Within HSE06, a neutral La vacancy in La2FeAlO6 [I4/m] (40-atom cell) (remark: not the ground state) is found to have a computed gap between filled and empty levels of 0.000 eV, a net spin moment of the cell of 17 μB and a largest spin moment on one atom of 3.796 μB.
A neutral F vacancy in potassium iridium fluoride K2IrF6 [P-3m1, #164] (27-atom simulation cell) was studied in HSE06, where its computed gap between filled and empty levels equals 0.555 eV, its net spin moment of the cell equals 2 μB and its largest spin moment on one atom equals 0.787 μB.
Within GGA-PBEsol, Ir substituting for In in chalcopyrite AgInS2 [I-42d] (1 in 8) (remark: doubtful: the moment doesn't fit the electron count, so bands are partly filled on this k-mesh) is found to have a computed gap between filled and empty levels of 0.000 eV.
Within BEEF-vdW, Br substituting for Ge (site 1 of 2) in Ge [P43212] (1 in 48) is found to have a computed gap between filled and empty levels of 0.000 eV.